Computed values

Formula  System  Method  Remark  ¹⁷O quadrupole coupling C_Q (eQV_zz/h) [MHz]
a-InGaZnO4 at a low density of 5.53 g/cm³  O atom (bonded to 1 In, 1 Ga and 1 Zn; to 2 In, 1 Ga and 1 Zn without the defect; 2.94 Å from the defect) at an O vacancy holding one H (charge +1; as H on metal; the missing O was bonded to 1 In and 2 Ga; nearest metals Ga at 1.7 Å, In at 2.2 Å, Ga at 2.5 Å, Zn at 3.0 Å and Ga at 3.5 Å)  HSE06 on r2SCAN geometries  such values missed their lab check; a learned potential made the glass  4.13
amorphous In-Ga-Zn-O (In:Ga:Zn = 3:1:2)  O atom (bonded to 1 In, 1 Ga and 2 Zn; 2.61 Å from the defect) at interstitial H (charge -1; as a hydroxyl; nearest metals Zn at 2.5 Å, Ga at 2.6 Å, Zn at 2.6 Å, Zn at 2.6 Å and In at 2.7 Å)  HSE06 on r2SCAN geometries  such values missed their lab check; a learned potential made the glass; it may ionize in a larger cell; metals trap two of the electrons, and in HSE06 such forms are almost never as stable as charge +1; includes a lasting rearrangement of the glass  2.85